NO on clean anatase TiO2(101), coverage 0.86 per nm², intact by r2SCAN+rVV10 (remark: not checked against measurements) → adsorbate binding energy E_b (more negative = stronger binding) -0.47 eV
C6H6(ads) on Si-terminated TiSi2(111), C54 phase by r2SCAN+rVV10//rev-vdW-DF2 (remark: the same calculation in rev-vdW-DF2 missed its lab check) → adsorption energy ΔE_ads (exothermic negative) -0.49 eV, formation energy (reference species: CH4(g), H2(g)) 6.78 eV
Mo(C6H6)2 adsorbed on Mo(111) by rev-vdW-DF2 (remark: this method missed its lab check) → adsorption energy ΔE_ads (exothermic negative) -1.44 eV, reaction energy of formation from solid molybdenum, gaseous CH4 and gaseous H2 12.78 eV
CF3CHO adsorbed on Ir(111) by RPBE//rev-vdW-DF2 (remark: the same calculation in rev-vdW-DF2 missed its lab check) → adsorption energy ΔE_ads (exothermic negative) -0.02 eV, formation energy (gas-phase reference states: H2O, CH4, HF, H2) 5.29 eV